According to LDA, tetragonal CuSbF2Cl2 (#99) has a volume of 17 Å³/atom.
At the MACE-MPA-0 (machine-learned potential) level, tetragonal MgFeO2 (#123) shows a volume of 11 Å³/atom.